Simulation summary

## ZnInGaO4 (space group R3m), Ta on Ga's site, ordered model, charge +2
DFT-PBEsol results
remark: its small supercell probably lowers the symmetry
shortest Ta–O distance around Ta (×3): 1.89 Å
k_stretch(Ta–O) for the 3 nearest O atoms: 20.7 eV/Å²
distance from Ta to each of its 4th through 5th closest O neighbors: 1.98 Å
bond-stretching force constant k between Ta and its 4th through 5th closest O atoms: 9.4 eV/Å²